Computed values

## InTe (110) [C2/m, monoclinic], thickness t = 16.6 Å
GGA-PBE results
electron affinity (EA): 4.98 eV

## AlW2 (001) [Fmmm, orthorhombic], thickness t = 19.6 Å
PET-OMAD-S (machine-learned potential) results
E_surf: 3.90 J/m²

## BiSb3Se2Te4 (010) [Cm, monoclinic], thickness t = 4.2 Å
GGA-PBEsol results
electron affinity (EA): 3.57 eV

## PtPdTe4 (001) [P2_1/c, monoclinic], thickness t = 6.6 Å
HSE results
VBM depth below vacuum: 5.19 eV

## RuB2 [Pmmn], (100) surface, 5.7 Å film
DFT-LDA results
N(E) within ~0.2 eV of E_F: 0.364 states/eV per atom

## WGeSi, thin (100)-oriented layer, ~8 Å thick, outermost Ge replaced by Pd
GGA-PBEsol results
E_vac − E_F: 4.69 eV

## Ta5Si3 [Fmmm], neutral Ta vacancy (4-fold site), 32-atom cell
TPSS results
N(E) within ~0.4 eV of E_F: 0.363 states/eV per atom

## ordered Si2.5Ge0.5N4 [Cc, monoclinic], substitutional carbon impurity at the nitrogen site (site 8 of 8), 1-in-16 replacement
HSE06@PBE results
calculated largest energy gap near the Fermi level: 2.879 eV
calculated highest occupied to lowest unoccupied eigenvalue gap: 2.082 eV
total spin moment per cell: 1 μB
highest spin magnetic moment among all atomic sites: 0.231 μB

## In2GaTe3 [P-3m1]
WC results
N(E) within ~0.4 eV of E_F: 0.449 states/eV per atom

## defect chalcopyrite CdAl2Te4 [I-4, tetragonal]
GGA-PBE results
D_calc: 4.758 g/cm^3
average distance from each atom to its closest neighbor: 2.690 Å
lattice constant a: 6.287 Å
lattice parameter c: 11.95 Å
mean separation ⟨d⟩ between aluminum and its 4 closest neighbors: 2.660 Å
observed: density 5.1 g/cm³ (defect chalcopyrite, structure uncertain), a = 6.011, c = 12.21 Å (defect chalcopyrite (uncertain), 298 K)

## Na2HCl [R-3m, rhombohedral]
GGA-PBEsol results
formation enthalpy: -1.00 eV atom⁻¹

## TaNbGeSe [P1, triclinic]
PET-MAD-S 1.6 (machine-learned potential) results
bulk modulus K: 160 GPa